According to DFT-HSE06, an oxygen-site vacancy in B-tantala (space group C2/c) (site 8f at 0.11 0.45 0.97) (remark: further charges may be stable) has a zero-phonon transition energy for hole capture by the q = +1 defect of 4.00 eV, a lattice reorganization energy λ (h⁺ capture, initial q = +1) of 1.06 eV, a ⟨ħω⟩ (h⁺ capture, initial q = +1) of 69 meV, a lower-bound Huang-Rhys factor for capture of a hole by the defect with charge +1 of 15.3, a classical barrier ΔEb for non-radiative hole capture in the +1 charge state of 2.05 eV and an emission peak energy for radiative hole capture in charge state +1 of 2.95 eV.